Calculated properties

| formula | symmetry | system | method | remark | result | measured |
|---|---|---|---|---|---|---|
| zircon-type HfO4Si(110) surface | - | d_slab = 11.6 Å | DFT (PBE) | - | ionization potential 7.89 eV | - |
| C5W6(010) surface | No. 12 | d_slab = 4.6 Å | DFT (PBE) | - | E_vac − EF 4.87 eV | - |
| zinc-blende AlP | No. 216 | - | GFN1-xTB (tight binding) | - | polycrystalline longitudinal elastic wave velocity vl 7.166 km/s; transverse acoustic velocity vT in polycrystalline form 4.050 km/s; Debye characteristic temperature from elastic data 482.2 K | Debye temperature 687 K (300 K) |
| SSe5Sn2Ti | No. 8 | - | PBE+D3(BJ) | - | electronic density of states near the Fermi level (within about 0.4 eV) 0.291 states/eV per atom | - |
| Al3InP4 | No. 215 | - | DFT (PBE) | - | bulk modulus 77 GPa | - |
| CGeSi4 | No. 156 | - | DFT (PBE) | doubtful: it includes the strain energy of another functional's geometry | formation energy per atom 0.30 eV atom⁻¹ | - |
| WSeS | P3m1 | Bi substituting for Se (site 3 of 3), 16.7% Bi | PBE+D3(BJ) | doubtful | net spin magnetic moment per cell 0.225 μB; max. atomic spin moment ms 0.085 μB | - |
| O4SiSn(010) surface | No. 14 | d_slab = 6.8 Å | hybrid DFT (HSE06) | - | EA 5.35 eV | - |
| AlInN5Sc3(010) surface | No. 44 | d_slab = 9.0 Å | DFT (PBEsol) | - | EA 3.16 eV | - |
| MoSeTe | - | neutral molybdenum-on-selenium antisite defect in a sheet, cell size N_atoms = 36 | DFT (PBEsol) | doubtful | E_vac − EF 4.38 eV | - |
| CdS4Zn3(010) surface | No. 38 | d_slab = 14.0 Å | DFT-LDA | - | E_vac − EF 4.82 eV | - |
| wurtzite AlSb(10-10) surface | - | d_slab = 7.6 Å | PET-OMat-S (machine-learned potential) | - | surface energy γ 0.48 J m-2 | - |
| Hf2CuAl3 | Cm | neutral Al vacancy (next to 2 Al and 1 Cu), 36-atom cell | DFT (PBE) | - | electronic density of states near the Fermi level (within about 0.4 eV) 0.443 states/eV per atom | - |
| CdMg4Se5(11-20) surface | No. 160 | d_slab = 4.3 Å | DFT (PBE) | - | surface energy γ 0.34 J m-2 | - |
| AgCuMg2Sb2 | No. 160 | copper-site zinc, substituted fraction x = 1/4 | DFT (PBE) | - | electronic density of states near the Fermi level (within about 0.4 eV) 0.191 states/eV per atom | - |
| CdHgTe2 | P-4m2 | Se substituting for Te, 1 in 16 | PET-OMAD-S (machine-learned potential) | - | energy of substitution -0.19 eV | - |
| GaInS2 | No. 160 | - | PBE+D3(BJ) | without LO-TO splitting | highest optical phonon frequency at Γ 323 cm^-1 | - |
| O6Sr2TiZr | No. 83 | - | DFT (PBEsol) | - | transverse acoustic velocity vT in polycrystalline form 4.389 km/s; Debye characteristic temperature from elastic data 619.3 K | - |
| Sr2TiSnO6 | P4mm | - | DFT-LDA | - | cell volume per atom 12.3 Å^3/atom | - |
| BrClLi2 | No. 166 | neutral lithium vacancy, 28-atom supercell, referenced to the pure elements | DFT (r2SCAN) | doubtful: it includes the strain energy of another functional's geometry | formation enthalpy 4.44 eV | - |
| AlC5Si2Ta3 | No. 8 | - | RPBE | - | electronic density of states near the Fermi level (within about 0.4 eV) 0.177 states/eV per atom | - |
| LaY | P-6m2 | (11-20) surface, 7.1 Å film | vdW-DF-C09 | - | E_vac − EF 2.19 eV | - |
| Si5C3Sn2 | Cm | - | SCAN | doubtful: it includes the strain energy of another functional's geometry | formation energy per atom 0.31 eV atom⁻¹ | - |
| C2Mo3N2Nb | No. 156 | nitrogen-site oxygen (next to 3 Mo and 3 Nb), (0001)-oriented, in-plane biaxial strain of +1.2%, 1 of 8 sites doped | DFT (r2SCAN) | - | electronic density of states near the Fermi level (within about 0.4 eV) 0.309 states/eV per atom | - |